Simulation summary

We ran PW91 on a substitutional phosphorus impurity at the selenium site (PSe) in ullmannite-type PdSbSe (1-in-8 replacement) (remark: doubtful: it includes the strain energy of another functional's geometry) and found that its substitution energy E_sub is 0.54 eV.
We ran optB88-vdW on a substitutional indium impurity at the cadmium site (InCd) in trigonal ordered Cd₀.₅Zn₀.₅O (P3m1, #156) (1-in-9 replacement) and found that its substitution energy E_sub is -0.91 eV.
When a substitutional bromine impurity at the selenium site (BrSe) (site 3 of 3) in trigonal ordered In₀.₇₅Ga₀.₂₅Te₀.₂₅Se₀.₇₅ (P3m1, #156) (1-in-12 replacement) is calculated with LDA (remark: doubtful: it includes the strain energy of another functional's geometry), the substitution energy E_sub is 0.28 eV.
We ran PET-OMat-S (machine-learned potential) on a substitutional zinc impurity at the gallium site (ZnGa) in fluorite-type PtGa₂ (Fm-3m, #225) (1-in-16 replacement) and found that its substitution energy E_sub is 0.21 eV.
When a substitutional scandium impurity at the hafnium site (ScHf) in trigonal HfNbAlC (P-3m1, #164) (1-in-8 replacement) is calculated with PET-OMat-S (machine-learned potential), the substitution energy E_sub is 0.44 eV.
When a substitutional zinc impurity at the gallium site (ZnGa) (next to 1 As and 3 Sb) in trigonal InGa₂SbAs₂ (P3m1, #156) (1-in-8 replacement) is calculated with LDA (remark: doubtful), the substitution energy E_sub is 0.35 eV.
We ran MACE-MPA-0 (machine-learned potential) on a substitutional indium impurity at the cadmium site (InCd) in rhombohedral CdSiCTe (R3m, #160) (1-in-7 replacement) and found that its substitution energy E_sub is -0.83 eV.
We ran PBE on a substitutional indium impurity at the tin site (InSn) in cubic ordered Sn₀.₁₂₅Si₀.₈₇₅ (P-43m, #215) (1-in-4 replacement) and found that its substitution energy E_sub is 0.73 eV.
When F substituting for C (site 3 of 3) in Ti8C5 (R-3m) (1 in 10) is calculated with PBEsol, the substitution energy E_sub is -2.25 eV.
When a substitutional nickel impurity at the silver site (NiAg) in rhombohedral LiPd₄AgAl₂ (R-3m, #166) (1-in-4 replacement) is calculated with PBEsol, the substitution energy E_sub is -0.14 eV.
When Hg substituting for Zn (site 1 of 2) in Cd2Zn2S3Se (P3m1) (1 in 8) is calculated with PBE+D3(BJ) (remark: doubtful: it includes the strain energy of another functional's geometry), the substitution energy E_sub is 1.21 eV.
We ran SevenNet-0 (machine-learned potential) on a substitutional tungsten impurity at the molybdenum site (WMo) in tetragonal MoGeSi (I4mm, #107) (1-in-9 replacement) and found that its substitution energy E_sub is 0.48 eV.
When Cu substituting for Co in CaCo2As2 (I4/mmm) (1 in 10) is calculated with r2SCAN, the substitution energy E_sub is 0.44 eV.
When a substitutional aluminum impurity at the silicon site (AlSi) (site 2 of 2) in orthorhombic ordered Si₀.₇₅Ge₀.₂₅O₂ (Cmmm, #65) (1-in-6 replacement) is calculated with PBE, the substitution energy E_sub is 0.70 eV.
When a substitutional antimony impurity at the germanium site (SbGe) in trigonal ordered Ge₁.₅Si₁.₅N₄ (P31c, #159) (1-in-6 replacement) is calculated with PBEsol, the substitution energy E_sub is 3.80 eV.
We ran MACE-MPA-0 (machine-learned potential) on a substitutional bismuth impurity at the tellurium site (BiTe) in rhombohedral ordered SnS₁.₅Te₀.₅ (R-3m, #166) (1-in-4 replacement) and found that its substitution energy E_sub is 0.83 eV.